Formula	Space group	System	Method	Result
SrTiP2O8	P-3, trigonal	-	PBEsol	min. optical phonon freq. at Γ (imag. as negative) 45.99 cm^-1; mean clamped-ion dielectric constant 3.801; static refractive index n(0) averaged over directions 1.950; birefringence (ne − no) -0.064
CuAgZnSiSTe3	P1, triclinic	(001) in-plane biaxial strain of +1.6%, no out-of-plane cell relaxation	r2SCAN	min. optical phonon freq. at Γ (imag. as negative) 46.24 cm^-1
SnPb3Se3Te	R3m, rhombohedral	-	PBEsol	min. optical phonon freq. at Γ (imag. as negative) 32.60 cm^-1
CoIrGe2	Pmn21	+2% uniaxial strain along [010], other dimensions held	r2SCAN	min. optical phonon freq. at Γ (imag. as negative) 79.49 cm^-1
ordered Mg0.5Zn0.5S0.5Se0.5	P-4m2, tetragonal	(001)-plane biaxial strain: +1%	r2SCAN	min. optical phonon freq. at Γ (imag. as negative) 58.66 cm^-1; mean clamped-ion dielectric constant 4.892; static refractive index n(0) averaged over directions 2.212; birefringence (ne − no) -0.043
NbCoMo4	Cmmm, orthorhombic	-	SevenNet-l3i5 (machine-learned potential)	min. optical phonon freq. at Γ (imag. as negative) 111.2 cm^-1
Y2In2GaN5	R-3m	-2.25% biaxial strain in the (10-10) plane	HSE06	min. optical phonon freq. at Γ (imag. as negative) 31.00 cm^-1
LaRhSn3	I4mm	-	HSE06	min. optical phonon freq. at Γ (imag. as negative) 72.25 cm^-1
Ra2LaSbO6	R-3, rhombohedral	[11-20] axis strained uniaxially by +1.5%	PBEsol	min. optical phonon freq. at Γ (imag. as negative) 27.94 cm^-1; mean clamped-ion dielectric constant 4.477; static refractive index n(0) averaged over directions 2.116
delafossite PdCoO2	R-3m	-	LDA	min. optical phonon freq. at Γ (imag. as negative) 160.6 cm^-1
AgZn2AlS4	I-42m	-	PBEsol	min. optical phonon freq. at Γ (imag. as negative) 57.39 cm^-1; mean clamped-ion dielectric constant 6.189; average lattice thermal conductivity at 300 K 5.137 W m⁻¹ K⁻¹; phonon thermal conductivity along the c-axis at 300 K 4.646 W m⁻¹ K⁻¹; κl,avg (300 K, no isotope scattering) 5.211 W m⁻¹ K⁻¹; static refractive index n(0) averaged over directions 2.488
Sr2ScO3Cl	P4/nmm, tetragonal	-	SevenNet-l3i5+D3(BJ) (machine-learned potential)	min. optical phonon freq. at Γ (imag. as negative) 49.26 cm^-1